Simulation summary

At the PET-OMat-S (machine-learned potential) level, VMgO$_3$ [Cmcm] shows a lowest optical phonon at the zone centre (negative if imaginary) of 88.84 cm⁻¹.
According to DFT-PBEsol, AlGa$_3$N$_3$As [Pm] has a lowest optical phonon at the zone centre (negative if imaginary) of 58.39 cm⁻¹.
According to DFT-r2SCAN, scrutinyite (PbO$_2$) (applied [001]–[100] shear of +3.6%) has a lowest optical phonon at the zone centre (negative if imaginary) of 81.95 cm⁻¹.
At the DFT-PBEsol level, BaI6K2Sn [R3, #146] (uniaxial strain ε = +0.8% along [11-20]) shows a lowest optical phonon at the zone centre (negative if imaginary) of 25.87 cm⁻¹.
At the SevenNet-l3i5 (machine-learned potential) level, ilmenite-type MnNaCl$_3$ (+3% (11$\bar{2}$0) biaxial strain) shows a lowest optical phonon at the zone centre (negative if imaginary) of 72.82 cm⁻¹.
According to MACE-MPA-0 (machine-learned potential), Sn$_5$PbSe$_6$ [C2/m] has a lowest optical phonon at the zone centre (negative if imaginary) of 20.16 cm⁻¹.
According to DFT-r2SCAN, AlRu$_2$Nb [Fm$\bar{3}$m] (+1% (001) biaxial strain) has a lowest optical phonon at the zone centre (negative if imaginary) of 197.2 cm⁻¹.
At the DFT (LDA) level, Zn$_2$CdS$_2$Te [P3m1] shows a lowest optical phonon at the zone centre (negative if imaginary) of 43.13 cm⁻¹.
At the DFT-r2SCAN level, ScNaSe$_2$ [I$\bar{4}$2d] (remark: doubtful: it relaxed to a cell whose proportions differ from the given one's by over 8%) shows a lowest optical phonon at the zone centre (negative if imaginary) of 57.35 cm⁻¹, a mean electronic relative permittivity of 4.246, a long-wavelength refractive index (mean over directions) of 2.061 and a birefringence (extraordinary less ordinary index) of 0.009.
At the DFT-r2SCAN level, CuBi2ReO6 [C2/m] shows a lowest optical phonon at the zone centre (negative if imaginary) of -67.41 cm⁻¹.
According to SevenNet-l3i5 (machine-learned potential), In$_2$AgCu$_3$Au$_2$ [C222] has a lowest optical phonon at the zone centre (negative if imaginary) of 25.07 cm⁻¹.
At the DFT-PBEsol level, CrB-type NiB (applied [010]–[100] shear of +1.5%) shows a lowest optical phonon at the zone centre (negative if imaginary) of 207.7 cm⁻¹.